* Fm-3m Co2FeAl(100) on Pm-3m SrTiO3(100), fit 2: r2SCAN+rVV10 minimum distance across the interface d_min 1.89 angstrom, interface dipole Δ -0.268 eV
* P63mc BeO(10-10) on Pna21 ZnGeN2(100): r2SCAN+rVV10 ideal work of separation (W_sep) 0.926 J/m², minimum distance across the interface d_min 1.78 angstrom, interface dipole Δ -0.262 eV
* tetragonal BiOCl (001)/orthorhombic PbCl2 (100) interface: r2SCAN+rVV10 ideal work of separation (W_sep) 0.379 J/m², minimum distance across the interface d_min 2.93 angstrom, interface dipole Δ 0.0611 eV
* P42/mnm SnO2(100) on Fm-3m SrTe(100): r2SCAN+rVV10 ideal work of separation (W_sep) 1.04 J/m², minimum distance across the interface d_min 2.36 angstrom, interface dipole Δ 1.99 eV
* hexagonal La (0001)/rhombohedral Al2O3 (0001) interface: r2SCAN+rVV10 (remark: this method failed a lab check: work of separation) ideal work of separation (W_sep) 2.19 J/m²
* W (110)/quartz-structured SiO2 (0001): r2SCAN+rVV10 with HSE06 band edges n-SBH 2.48 eV [expt.: W on SiO2 (amorphous): Schottky barrier for electrons 3.6 eV (film)]
* P63/mmc Co(0001) on Pnma SrCO3(100): r2SCAN+rVV10 (remark: this method failed a lab check: work of separation) ideal work of separation (W_sep) 0.829 J/m²
* R-3 ScCl3(0001) on Fm-3m BaS(100): r2SCAN+rVV10 with HSE06 band edges valence band discontinuity ΔE_v (positive if higher in the film) -3.72 eV, conduction band discontinuity ΔE_c (positive if higher in the film) -1.63 eV
* CdSe (10-10)–In interface: r2SCAN with HSE06 band edges (remark: this method failed a lab check: a barrier's change between two contacts on one III–V crystal; this method failed a lab check: a barrier's change between two nitrides or other such compounds on Si or Ge) n-SBH -0.272 eV, p-SBH 1.69 eV
* monoclinic Te2O5 (001) with an orthorhombic PbO (100) overlayer: r2SCAN+rVV10 with HSE06 band edges valence band discontinuity ΔE_v (positive if higher in the film) 2.60 eV, conduction band discontinuity ΔE_c (positive if higher in the film) 2.16 eV
* Ta(110) on HfO2(001) (tetragonal zirconia structure): r2SCAN+rVV10 equilibrium interface separation d_eq 1.46 angstrom
* In0.25Ga0.75As0.1875Sb0.8125/AlSb heterojunction, strained to GaSb (001): HSE06 + spin-orbit coupling conduction band discontinuity ΔE_c (positive if higher in the second layer) 0.734 eV, valence band discontinuity ΔE_v (positive if higher in the first layer) 0.387 eV, theoretical band gap E_g of the first layer 0.335 eV, theoretical band gap E_g of the second layer 1.46 eV
* fluorite CaF2 (110)/orthorhombic Bi2GeO5 (100) interface: r2SCAN+rVV10 ideal work of separation (W_sep) 0.620 J/m², minimum distance across the interface d_min 2.35 angstrom, interface dipole Δ -1.88 eV
* monoclinic CuAl (001)/cubic RbBr (110) interface: r2SCAN+rVV10 (remark: this method failed a lab check: work of separation) ideal work of separation (W_sep) 0.518 J/m²
* cubic SrF2 (111)/hexagonal GaS (0001) interface, lattice match 2: r2SCAN+rVV10 ideal work of separation (W_sep) 0.215 J/m², minimum distance across the interface d_min 3.00 angstrom, interface dipole Δ -0.0390 eV
* In0.1875Ga0.8125P0.5Sb0.5/AlP heterojunction, strained to GaAs (001): HSE06 + spin-orbit coupling conduction band discontinuity ΔE_c (positive if higher in the second layer) -0.645 eV, valence band discontinuity ΔE_v (positive if higher in the first layer) 1.42 eV, theoretical band gap E_g of the first layer 1.11 eV, theoretical band gap E_g of the second layer 1.89 eV